formula, case, theory, remark, result
"distorted cubic TaN(100), bare", "reaction BuSH → SBu* + H* (by S-H scission, on the surface's metal atoms; BuSH = butanethiol), 1.54 nm² slab cell, gas phase at 10 Pa", transition-state theory on optB88-vdW//r²SCAN+rVV10, r2SCAN+rVV10 missed its lab check on sticking probabilities; a structure isn't fully relaxed; its electronic state is in doubt; the ideal slab's distortion is peculiar to this cell, Arrhenius activation energy of the surface reaction starting from the adsorbed state at 250 °C 0.07 eV; log10[k(250 °C)/s⁻¹] for the adsorbed precursor state reacting 12.4; log10 of the reverse rate constant in s⁻¹ at 250 °C 0.6; log10 of the reaction probability at 250 °C 0.0
bare (111) face of copper, "reaction [C6H6N]* + Hf(MeCp)2Me2 → Me* + [C6H6N]Hf(MeCp)2Me (Hf(MeCp)2Me2 = dimethylbis(methylcyclopentadienyl)hafnium) at a full inhibitor layer of aniline (bound by aniline → C6H6N* + ½ H2; 5.4 per nm²), less one molecule per cell,, 1.48 nm² slab cell, gas phase at 10 Pa", transition-state theory on r²SCAN+rVV10, "not checked against measurements; a higher saddle may lie on the way; a lower path may exist; a surface atom is drawn up, over an unknown barrier; an inhibitor lifts off the surface, over an unknown barrier; an unconfirmed saddle; with estimated vibrations", Arrhenius activation energy of the surface reaction starting from the adsorbed state at 250 °C 2.66 eV; log10 of the first-order pre-exponential factor for reaction of the adsorbed species in s⁻¹ at 250 °C 12.2; log10[k(250 °C)/s⁻¹] for the adsorbed precursor state reacting -13.4; log10 of the reverse rate constant in s⁻¹ at 250 °C 6.5; log10 of the reaction probability at 250 °C -26.3
bare TiN(100), "reaction [CH3O]* + Mo(cht)(CO)3 → [CH3O]Mo(cht)(CO)2* + CO (Mo(cht)(CO)3 = tricarbonyl(cycloheptatriene)molybdenum) at a full inhibitor layer of trimethoxy(propyl)silane (bound by Si(nPr)(OMe)3 → SiC5H13O2* + CH3O*; 1.7 per nm²), less one molecule per cell,, 1.78 nm² cell, gas at 10 Pa", transition-state theory on r²SCAN+rVV10, not checked against measurements; a spectator ligand has slipped on or left its metal; an unconfirmed saddle; with estimated vibrations, Arrhenius activation energy of the surface reaction starting from the adsorbed state at 250 °C 1.35 eV; log10 of the first-order pre-exponential factor for reaction of the adsorbed species in s⁻¹ at 250 °C 13.1; log10[k(250 °C)/s⁻¹] for the adsorbed precursor state reacting 0.1; log10 of the reverse rate constant in s⁻¹ at 250 °C 10.8; log10 of the reaction probability at 250 °C -4.5
2×1 reconstruction of Si(100) with one NH2 and one H coadsorbed on each dimer and NH2 at the same end of every dimer in a row, "reaction [C4H9S]* + Ru(tmm)(CO)3 → [C4H9S]Ru(tmm)(CO)2* + CO (Ru(tmm)(CO)3 = tricarbonyl(trimethylenemethane)ruthenium) at a full inhibitor layer of butanethiol (bound by BuSH + NH2* → C4H9S* + NH3; 3.4 per nm²), less one molecule per cell,, 1.18 nm² slab cell, gas phase at 10 Pa", transition-state theory on HSE06-D3(BJ)//r²SCAN+rVV10, not checked against measurements; an unconfirmed saddle; with estimated vibrations, Arrhenius activation energy of the surface reaction starting from the adsorbed state at 250 °C 1.89 eV; log10[k(250 °C)/s⁻¹] for the adsorbed precursor state reacting -4.5; log10 of the reverse rate constant in s⁻¹ at 250 °C 8.1; log10 of the reaction probability at 250 °C -17.4
pristine amorphous HfO2, "reaction HfCp(NMe2)3 → Hf(C5H5)(NMe2)2* + NMe2* (HfCp(NMe2)3 = (cyclopentadienyl)tris(dimethylamido)hafnium), 1.19 nm² slab cell, gas phase at 10 Pa", transition-state theory on optB88-vdW//r²SCAN+rVV10, r2SCAN+rVV10 missed its lab check on sticking probabilities; crowded by its periodic images; one patch of a glass that a learned potential made, Arrhenius activation energy of the surface reaction starting from the adsorbed state at 250 °C 0.22 eV; log10[k(250 °C)/s⁻¹] for the adsorbed precursor state reacting 11.5
amorphous SiO2 with 4.1 OH per nm², "reaction C2H6ClSi* + H2 → C2H7ClSi + H* at a full inhibitor layer of dichlorodimethylsilane (bound by SiMe2Cl2 + H* → SiC2H6Cl* + HCl; 2.8 per nm²), 1.45 nm² cell, gas at 10 Pa", transition-state theory on HSE06-D3(BJ)//r²SCAN+rVV10, r2SCAN+rVV10 missed its lab check on layers' densities and losses; one patch of a glass that a learned potential made; the slab has a lower form, Arrhenius activation energy of the surface reaction starting from the adsorbed state at 250 °C 2.54 eV; log10[k(250 °C)/s⁻¹] for the adsorbed precursor state reacting -14.6; log10 of the reverse rate constant in s⁻¹ at 250 °C -2.8; log10 of the reaction probability at 250 °C -27.3
(2×2) oxygen-covered Ru(0001) surface (¼ ML in threefold hcp sites), "reaction MoCl5 → MoCl4* + Cl* at a full inhibitor layer of aniline (bound by aniline → C6H6N* + ½ H2; 4.0 per nm²), less one molecule per cell,, 1.76 nm² slab cell, gas phase at 10 Pa", transition-state theory on r²SCAN+rVV10, not checked against measurements; with estimated vibrations, "Arrhenius activation energy of the surface reaction starting from the adsorbed state at 400 °C 0.97 eV; log10 of the first-order pre-exponential factor for reaction of the adsorbed species in s⁻¹ at 400 °C 13.2; log10[k(400 °C)/s⁻¹] for the adsorbed precursor state reacting 6.0; log10 of the reverse rate constant in s⁻¹ at 400 °C 12.2; log10 of the gross forward rate per site in s⁻¹ at 400 °C, not corrected for the reverse reaction 4.1"
clean (110)-oriented NiAl surface, "reaction Ru(EtCp)2 → C14H17Ru* + H* (by C-H scission; Ru(EtCp)2 = bis(ethylcyclopentadienyl)ruthenium) at a full inhibitor layer of butanethiol (bound by BuSH → C4H9S* + ½ H2; 6.5 per nm²), less one molecule per cell,, 0.92 nm² slab cell, gas phase at 10 Pa", transition-state theory on rev-vdW-DF2//r²SCAN+rVV10, not checked against measurements; a higher saddle may lie on the way; a lower path may exist; the reference layer relaxed to a lower form; with estimated vibrations, Arrhenius activation energy of the surface reaction starting from the adsorbed state at 250 °C 3.88 eV; log10[k(250 °C)/s⁻¹] for the adsorbed precursor state reacting -23.4; log10 of the reverse rate constant in s⁻¹ at 250 °C 3.9; log10 of the reaction probability at 250 °C -35.9
bare W-terminated WC(0001), "reaction HfCl4 → HfCl3* + Cl* at a full inhibitor layer of (dimethylamino)trimethylsilane (bound by SiMe3(NMe2) → SiC4H12N* + CH3*; 1.1 per nm²), 0.88 nm² slab cell, gas phase at 10 Pa", transition-state theory on optB88-vdW//r²SCAN+rVV10, not checked against measurements; with estimated vibrations, "Arrhenius activation energy of the surface reaction starting from the adsorbed state at 250 °C 0.16 eV; log10[k(250 °C)/s⁻¹] for the adsorbed precursor state reacting 11.6; log10 of the reverse rate constant in s⁻¹ at 250 °C 12.7; log10 of the gross forward rate per site in s⁻¹ at 250 °C, not corrected for the reverse reaction 4.1"
a-Al2O3 (F coverage: 7.2 nm⁻²), "reaction Ru(PhEt)(Et-chd) → Ru(PhEt)* + Et-chd (Ru(PhEt)(Et-chd) = (1-ethyl-1,4-cyclohexadiene)(ethylbenzene)ruthenium), 1.11 nm² slab cell, gas phase at 10 Pa", transition-state theory on HSE06-D3(BJ)//r²SCAN+rVV10, r2SCAN+rVV10 missed its lab check on sticking probabilities; a higher saddle may lie on the way; a lower path may exist; crowded by its periodic images; one patch of a glass that a learned potential made; the saddle may be that of another motion; the slab has a lower form, Arrhenius activation energy of the surface reaction starting from the adsorbed state at 250 °C 2.24 eV; log10[k(250 °C)/s⁻¹] for the adsorbed precursor state reacting -6.0; log10 of the reverse rate constant in s⁻¹ at 250 °C 9.1; log10 of the reaction probability at 250 °C -11.0
dimerized Ge(100)-(2×1) surface saturated with one H atom per dimer atom, "reaction Ge-H* + Hf(NMe2)4 → Ge-Hf(NMe2)3* + HNMe2 (Hf(NMe2)4 = tetrakis(dimethylamido)hafnium), 1.28 nm² slab cell, gas phase at 10 Pa", transition-state theory on ωB97M-V//r²SCAN+rVV10, r2SCAN+rVV10 missed its lab check on sticking probabilities, Arrhenius activation energy of the surface reaction starting from the adsorbed state at 250 °C 0.54 eV; log10[k(250 °C)/s⁻¹] for the adsorbed precursor state reacting 7.4; log10 of the reverse rate constant in s⁻¹ at 250 °C 8.8; log10 of the reaction probability at 250 °C -4.7
amorphous Si3N4 with surface densities of 4.3 NH2 and 4.3 NH per nm², "reaction N-H* + MoCp2H2 → N-MoH(C5H5)2* + H2 (MoCp2H2 = bis(cyclopentadienyl)dihydridomolybdenum) at a full inhibitor layer of acetic acid (bound by AcOH + NH2* → C2H3O2* + NH3; 4.3 per nm²), 1.16 nm² slab cell, gas phase at 10 Pa", transition-state theory on HSE06-D3(BJ)//r²SCAN+rVV10, not checked against measurements; a spectator ligand has slipped on or left its metal; an unconfirmed saddle; its edge-sharing tetrahedra may be unusually reactive; one patch of a glass that a learned potential made; the slab has a lower form; with estimated vibrations, Arrhenius activation energy of the surface reaction starting from the adsorbed state at 250 °C 3.29 eV; log10[k(250 °C)/s⁻¹] for the adsorbed precursor state reacting -20.1; log10 of the reverse rate constant in s⁻¹ at 250 °C 0.4; log10 of the reaction probability at 250 °C -29.5
(0001) facet of hexagonal La2O3 bearing 10.0 hydroxyl (OH) groups per square nanometer, "reaction Ru(dmbd)(CO)3 → RuC9H10O3* (in which the surface's O-H bond parts; Ru(dmbd)(CO)3 = tricarbonyl(2,3-dimethylbutadiene)ruthenium), 1.20 nm² slab cell, gas phase at 10 Pa", transition-state theory on ωB97M-V//r²SCAN+rVV10, "r2SCAN+rVV10 missed its lab check on sticking probabilities; the slab has a lower form; the surface has many forms, and lower ones may exist", "Arrhenius activation energy of the surface reaction starting from the adsorbed state at 250 °C 0.74 eV; log10[k(250 °C)/s⁻¹] for the adsorbed precursor state reacting 4.4; log10 of the reverse rate constant in s⁻¹ at 250 °C 5.0; log10 of the gross forward rate per site in s⁻¹ at 250 °C, not corrected for the reverse reaction -2.1"
"Si-OH/Ge-H-terminated Si0.5Ge0.5(100), every dimer having OH on its Si and H on its Ge, on alternate sides of the row", "reaction MoF6 → MoF6* (in which the surface's Si-Ge bond parts), 1.22 nm² slab cell, gas phase at 10 Pa", transition-state theory on rev-vdW-DF2//r²SCAN+rVV10, this method missed its lab check on sticking probabilities; a spin crossing wasn't calculated; an electron probably moves on adsorption; its electronic state is in doubt; one random arrangement of the alloy; the path was followed in a higher electronic state; with estimated vibrations, Arrhenius activation energy of the surface reaction starting from the adsorbed state at 250 °C 0.76 eV; log10[k(250 °C)/s⁻¹] for the adsorbed precursor state reacting 5.0
"W(110)-(2×1)-O (0.5 ML, threefold hollow sites)", "reaction Ru(EtCp)2 → C14H17Ru* + H* (by C-H scission, on the surface's metal atoms; Ru(EtCp)2 = bis(ethylcyclopentadienyl)ruthenium) at a full inhibitor layer of (dimethylamino)trimethylsilane (bound by SiMe3(NMe2) → SiC3H9* + C2H6N*; 1.2 per nm²), 1.70 nm² slab cell, gas phase at 10 Pa", transition-state theory on optB88-vdW//r²SCAN+rVV10, not checked against measurements; with estimated vibrations, Arrhenius activation energy of the surface reaction starting from the adsorbed state at 250 °C 1.50 eV; log10[k(250 °C)/s⁻¹] for the adsorbed precursor state reacting -1.0; log10 of the reverse rate constant in s⁻¹ at 250 °C 6.6; log10 of the reaction probability at 250 °C -7.8
"hydroxylated monoclinic ZrO2(-111), with 4.5 bridging OH per nm², carrying the product of O-H* + RuCpEt(CO)2 → O-RuEt(CO)2* + CpH", "reaction RuEt(CO)2* + H2 → RuH(CO)2* + C2H6, 1.33 nm² slab cell, gas phase at 10 Pa", transition-state theory on HSE06-D3(BJ)//r²SCAN+rVV10, not checked against measurements; a higher saddle may lie on the way; the reference surface relaxed to a lower form, Arrhenius activation energy of the surface reaction starting from the adsorbed state at 250 °C 0.54 eV; log10[k(250 °C)/s⁻¹] for the adsorbed precursor state reacting 4.5; log10 of the reverse rate constant in s⁻¹ at 250 °C -1.3; log10 of the reaction probability at 250 °C -8.0